Calculated properties

rev-vdW-DF2 gives the elementary step AlH(CH3)2* + ScBr3* → AlH(CH3)2Br* + ScBr2* on Al/Sc-terminated Al3Sc(111) (remark: the saddle is only one stage's, and another may be higher; DFT didn't follow the whole path) a Sc-Br separation at the saddle point for the dissociating bond of 3.85 angstrom, an Al-Br bond length in the transition state (forming bond) of 2.42 angstrom, an abs(ν_imag) at the TS, rigid slab of 27 cm⁻¹, a q_Bader(ads) at the TS of -0.79 e and a ΔZPE‡ (forward) of 0.02 eV.